Simulation summary

Q: What does HSE03 give for a neutral Sc vacancy (next to 1 In, 7 Pd and 6 Sc) in Sc6Pd5In (C2/m) (24-atom cell)?
A: The DOS near E$_{F}$ (about ±0.4 eV) is 0.590 states/eV per atom.

Q: What does r²SCAN give for GaHfRh$_{2}$ (P4/mmm, No. 123)?
A: The lattice constant a is 4.184 Å and the lattice parameter c is 3.504 Å.

Task: estimate the r²SCAN result for ordered Cs$_{1.5}$K$_{0.5}$LiSb (Pm, No. 6).
Answer: formation energy per atom -0.61 eV per atom

Q: What does GGA-PBEsol give for the point defect $\mathrm{Ir_{Pt}}$ (site 2 of 2) in D022 Pt$_{3}$V (I4/mmm, No. 139) (substituted fraction x = 1/24)?
A: The substitution energy is 0.25 eV.

Task: estimate the r2SCAN+SOC result for the (100) surface of BaAg2SnS2Se2 (C2) (8.2 Å film).
Answer: electron affinity 3.82 eV

Q: What does rev-vdW-DF2 give for a (001) surface slab of Au$_{2}$Ge$_{2}$Sr$_{3}$ (with a thickness of about 14 Å, orientation given in the ordered crystal's own axes)?
A: The work function φ is 3.20 eV.

Task: estimate the SCAN+rVV10 result for the point defect $\mathrm{Sb_{Te}}$ in Cl$_{2}$Mg$_{2}$Te (R-3m, No. 166) (substituted fraction x = 1/7) (remark: doubtful: it includes the strain energy of another functional's geometry).
Answer: substitution energy 1.85 eV

Task: estimate the HSE result for the (001) facet of AuLa (Pnma, No. 62) (thickness t = 5.9 Å).
Answer: calculated band gap E$_{g}$ 0.00 eV

Task: estimate the TM result for the point defect $\mathrm{Pb_{Sn}}$ (site 1 of 2) in ordered Cd$_{0.75}$Hg$_{0.25}$SnTe$_{2}$ (C2/m, No. 12) (substituted fraction x = 1/8) (remark: doubtful: it includes the strain energy of another functional's geometry).
Answer: substitution energy -0.04 eV

Q: What does GGA-PBEsol give for Al substituting for Pt in V7Pt (Im-3m) (1 in 4)?
A: The substitution energy is 1.36 eV.

Task: estimate the vdW-DF-cx result for a neutral Te vacancy (site 2 of 3) in In4GaTe3Se2 (Cm) (30-atom cell, from the pure elements) (remark: doubtful: it includes the strain energy of another functional's geometry).
Answer: defect formation energy 1.03 eV

Q: What does r2SCAN+rVV10 give for the (010) facet of B$_{2}$MoNi (P2$_{1}$/m, No. 11) (thickness t = 6.0 Å)?
A: The specific surface energy is 3.53 J m⁻².

Task: estimate the HSE06+D3(BJ) result for ordered In$_{0.875}$Ga$_{0.125}$Se$_{0.75}$S$_{0.25}$ (P3m1, No. 156).
Answer: calculated max. energy gap near E$_{F}$ 1.239 eV and calculated highest occupied to lowest unoccupied eigenvalue gap 1.239 eV

Task: estimate the LDA result for Bi$_{3}$In$_{2}$Sb (P-6m2, No. 187).
Answer: volume per atom 28.8 Å³/atom

Q: What does GGA-PBEsol give for the neutral point defect $\mathrm{V_{Ta}}$ (site 1 of 2) in SnTa$_{3}$ (P4/mmm, No. 123) (32-atom supercell, Sn-rich conditions)?
A: The defect formation energy is 2.42 eV.

Task: estimate the r²SCAN result for the (100) facet of NbTa$_{3}$V (C2/m, No. 12) (thickness t = 19.8 Å).
Answer: mean nearest-neighbour (NN) spacing 2.711 Å, slab thickness between the outermost nuclei 18.50 Å and minimum atomic pair distance r$_{min}$ 2.605 Å

Task: estimate the rev-vdW-DF2 result for the neutral point defect $\mathrm{V_{S}}$ in ordered MoS$_{0.5}$Se$_{1.5}$ (P3m1, No. 156) (relative to the pure elements, supercell of 24 atoms).
Answer: defect formation energy 3.52 eV

Task: estimate the HSE03 result for the (10-10) facet of AgF$_{2}$Rb (R-3m, No. 166) (thickness t = 3.5 Å).
Answer: calculated lowest direct bandgap 3.816 eV

Task: estimate the HSE result for S$_{6}$Y$_{5}$ (C2/m, No. 12).
Answer: calculated band gap E$_{g}$ 0.00 eV

Q: What does GGA-PBEsol give for the neutral point defect $\mathrm{V_{Al}}$ (site 3 of 3) in Al$_{3}$Co$_{4}$Sc (P4/mmm, No. 123) (supercell of 32 atoms)?
A: The DOS near E$_{F}$ (about ±0.4 eV) is 0.502 states/eV per atom.

Task: estimate the r²SCAN result for ordered In$_{0.375}$Ga$_{0.625}$Sb (Pmm2, No. 25).
Answer: lattice constant a 4.448 Å, lattice parameter b 8.902 Å and lattice parameter c 12.60 Å

Q: What does r2SCAN+SOC give for BaBi$_{4}$In (F-43m, No. 216)?
A: The formation energy per atom is -0.29 eV per atom.

Task: estimate the r2SCAN+SOC result for the (010) facet of CuLa$_{2}$Mg$_{4}$Pt (Amm2, No. 38) (thickness t = 8.7 Å) (remark: doubtful).
Answer: DOS near E$_{F}$ (about ±0.2 eV) 0.649 states/eV per atom

Task: estimate the GGA-PBEsol result for the point defect $\mathrm{Zn_{Pt}}$ in Cu$_{3}$Pt$_{2}$ (C2/m, No. 12) (substituted fraction x = 1/12).
Answer: substitution energy -0.64 eV